First-principles data

amorphous HfO2 with 6.7×10¹⁴ OH/cm², reaction Hf(NMe2)4 → HfC8H24N4(H)* (in which the surface's O-H bond parts, with what it took from the surface in brackets; Hf(NMe2)4 = tetrakis(dimethylamido)hafnium) at a full inhibitor layer of imidazole (bound by imidazole + OH* → C3H3N2* + H2O; 3.3 per nm²), less one molecule per cell,, 1.19 nm² cell, gas at 10 Pa
functional: transition-state theory on HSE06-D3(BJ)//r2SCAN+rVV10
remark: not checked against measurements; from a constrained structure, not a true saddle; one patch of a glass that a learned potential made; with estimated vibrations
log10 of the rate constant from the adsorbed state in s⁻¹ at 250 °C: 11.4